Calculated properties

According to PET-OMat-S (machine-learned potential), In2GaAs3 (Cc) has a formation energy from the elements of -0.26 eV/atom.